crystal, symmetry, theory, result
SnGaMgS4, "Imma, no. 74", r2SCAN, ΔHf -0.86 eV atom⁻¹
Ca2Sb2S5, P21/c, r2SCAN+rVV10, Sb 5s PDOS per atom integrated over occupied states 1.8; VBM-referenced center of mass of the occupied Sb 5s partial DOS -8.35 eV; Sb 5p PDOS per atom integrated over occupied states 2.5; S 3p PDOS per atom integrated over occupied states 4.9; VBM-referenced center of mass of the occupied S 3p partial DOS -2.40 eV
PtTe2Br, "C2/m, no. 12", r2SCAN+rVV10, electronic density of states at the Fermi level N(EF) 0.40 per eV per atom
Na2Cs3I3Br2, "I4/mmm, no. 139", r2SCAN+rVV10, average Bader volume per Cs atom 43.3 Å^3; average Bader volume per Na atom 9.6 Å^3; average Bader volume per I atom 64.1 Å^3; average Bader volume per Br atom 45.5 Å^3
IrRhZr2As2, "Pm, no. 6", r2SCAN, E_hull 4 meV/atom; cohesive energy per atom 6.06 eV atom⁻¹; density 9.19 g/cm3; formation energy per atom including spin-orbit coupling -1.103 eV atom⁻¹
AlSr2Si2, "C2/m, no. 12", r2SCAN, real dielectric function ε1(633 nm) 8.7; imaginary relative permittivity (2nk) at 633 nm 10
Cr3Ir, Pm-3n, r2SCAN, bare Drude plasma energy 2.59 eV; position of the lowest plasmon resonance 10.55 eV; solar absorptance αs (opaque) 38 %; T_lum (film thickness 10 nm) 12 %; mean imaginary part of the interband dielectric function from 800 to 2500 nm 50
SnNb3O6, P63/mcm, r2SCAN, average Sn Bader charge 1.52 e; average Nb Bader charge 1.96 e; average O Bader charge -1.23 e